At the DFT (r2SCAN) level, GaAl3N3P (No. 8) (-3% isotropic strain within the (010) plane) shows a longest P–X distance (X = first-shell neighbor) of 2.209 Å and a strain perpendicular to the (010) plane of 2.158 %.
At the DFT (r2SCAN) level, Ba2Zn4Bi3P (barium zinc bismuth phosphide) (No. 21) (+1.5% isotropic strain within the (001) plane) shows a longest P–X distance (X = first-shell neighbor) of 2.601 Å and a strain perpendicular to the (001) plane of -0.963 %.